First-principles data

MgSiP2 (space group Pna21), As on Si's site / r²SCAN with HSE06 band edges / no. of unpaired e⁻ (charge +1) 0.00 / no. of unpaired e⁻ (charge 0) 1 / no. of unpaired e⁻ (charge -1) 0.00
zircon-type ScAsO4, molybdenum-on-arsenic substitution / r²SCAN with HSE06 band edges / no. of unpaired e⁻ (charge +1) 0.00 / no. of unpaired e⁻ (charge 0) 1 / no. of unpaired e⁻ (charge -1) 0.00 / no. of unpaired e⁻ (charge -2) 1 / no. of unpaired e⁻ (charge -3) 2
SiSe2 (space group I4/mcm), selenium-on-silicon antisite defect / r²SCAN+rVV10 with HSE06 band edges (remark: further charges may be stable) / no. of unpaired e⁻ (charge 0) 0.00 / no. of unpaired e⁻ (charge -1) 1 / no. of unpaired e⁻ (charge -2) 0.00
rhombohedral Bi2Se3 (space group R-3m), bismuth-on-selenium antisite defect, Wyckoff site 6c, atomic coordinates 0, 0, 0.21 / r²SCAN+rVV10 with HSE06 band edges / no. of unpaired e⁻ (charge 0) 1 / no. of unpaired e⁻ (charge -1) 0.00
LiZn(CO3)(OH) (space group Pmn21), aluminum-on-zinc substitution / r²SCAN with HSE06 band edges (remark: further charges may be stable) / no. of unpaired e⁻ (charge +1) 0.00 / no. of unpaired e⁻ (charge 0) 1
Ba2SrSeO6 (space group Fm-3m), Li on Sr's site / r²SCAN with HSE06 band edges / no. of unpaired e⁻ (charge +1) 0.00 / no. of unpaired e⁻ (charge 0) 1 / no. of unpaired e⁻ (charge -1) 0.00
α-HgS, mercury-on-sulfur antisite defect / r²SCAN+rVV10 with HSE06 band edges (remark: further charges may be stable) / no. of unpaired e⁻ (charge +2) 0.00 / no. of unpaired e⁻ (charge 0) 0.00 / no. of unpaired e⁻ (charge -1) 1 / no. of unpaired e⁻ (charge -2) 0.00
calcium scandium titanium oxide CaSc2TiO6 (space group R3), lanthanum-on-calcium substitution / r²SCAN with HSE06 band edges (remark: further charges may be stable) / no. of unpaired e⁻ (charge +1) 0.00 / no. of unpaired e⁻ (charge 0) 1
two-layer pseudowollastonite (CaSiO3) (space group C2/c), interstitial calcium / r²SCAN with HSE06 band edges / no. of unpaired e⁻ (charge +2) 0.00 / no. of unpaired e⁻ (charge +1) 1 / no. of unpaired e⁻ (charge 0) 0.00
ZnGa2O4 spinel, lithium-on-zinc substitution / r²SCAN with HSE06 band edges / no. of unpaired e⁻ (charge +1) 0.00 / no. of unpaired e⁻ (charge 0) 1 / no. of unpaired e⁻ (charge -1) 0.00
Ba3Al(BO3)3 (space group R-3), interstitial O / r²SCAN with HSE06 band edges / no. of unpaired e⁻ (charge +1) 1 / no. of unpaired e⁻ (charge 0) 0.00 / no. of unpaired e⁻ (charge -1) 1 / no. of unpaired e⁻ (charge -2) 0.00
orthorhombic MgSiN2 (space group Pna21), lithium-on-magnesium substitution / r²SCAN with HSE06 band edges (remark: further charges may be stable) / no. of unpaired e⁻ (charge 0) 1 / no. of unpaired e⁻ (charge -1) 0.00
molybdenum oxide MoO3 (space group Pna21), tungsten-on-molybdenum substitution / r²SCAN with HSE06 band edges / no. of unpaired e⁻ (charge +3) 1 / no. of unpaired e⁻ (charge +2) 0.00 / no. of unpaired e⁻ (charge 0) 0.00
HfTi3O8 (space group P-1), O vacancy, site 2i at 0.42 0.63 0.65 / r²SCAN with HSE06 band edges (remark: further charges may be stable) / no. of unpaired e⁻ (charge +2) 0.00 / no. of unpaired e⁻ (charge +1) 1
ilmenite-type CuVO3 (space group R-3), Si on V's site / r²SCAN with HSE06 band edges / no. of unpaired e⁻ (charge 0) 1 / no. of unpaired e⁻ (charge -1) 0.00
strontium aluminum phosphide Sr3AlP3 (space group Cmce), interstitial phosphorus / r²SCAN+rVV10 with HSE06 band edges / no. of unpaired e⁻ (charge +3) 0.00 / no. of unpaired e⁻ (charge +2) 1 / no. of unpaired e⁻ (charge +1) 0.00 / no. of unpaired e⁻ (charge 0) 1 / no. of unpaired e⁻ (charge -1) 0.00